Mo₂S₃Se (space group C2/m) by DFT (LDA) -> volume 17.7 Å³ per atom
Ga₂AlP₃ (gallium aluminum phosphide) (space group I-4m2) by AM05 -> volume 20.6 Å³ per atom